Simulation summary

* MgZn$_{5}$S$_{6}$ (space group Pmm2, no. 25): PBE+D2 (remark: doubtful: it includes the strain energy of another functional's geometry) formation energy -0.92 eV/atom
* rutile SnO2 (space group P42/mnm), +1.2% biaxial strain in the (001) plane: PET-OMat-S+D3(BJ) (machine-learned potential) energy relative to the unstrained cell 3.050 meV/atom, mean in-plane stress, positive in tension 3.214 GPa